Crystal, Symmetry, Case, Theory, Result
strontium titanium tin oxide (Sr3Ti2SnO9), P-3m1, -, r²SCAN+rVV10, directionally averaged hole effective mass (harmonic mean) 1.116 mₑ
silver copper indium selenide (AgCuIn2Se4), I-4, +3% shear strain between [001] and [100], r²SCAN, average nearest-neighbor distance ⟨d_NN⟩ 2.500 Å; minimum first-shell distance around Ag 2.635 Å; largest Ag–ligand distance in the first coordination shell 2.651 Å
palladium indium carbide (Pd3InC), Pm-3m, -, GGA-PBEsol, "near-Fermi-level density of states (DOS, window half-width ≈ 0.2 eV) 0.374 states/eV per atom"
barium aluminum niobium oxide (Ba2AlNbO6), Fm-3m, -, SevenNet-0 (machine-learned potential), Hill-averaged shear modulus G_H 80.36 GPa; E_Hill 205.2 GPa; elastic constant C11 219.2 GPa; elastic constant C12 120.3 GPa; elastic constant C44 111.3 GPa; Voigt-Reuss-Hill Poisson ratio ν_VRH 0.277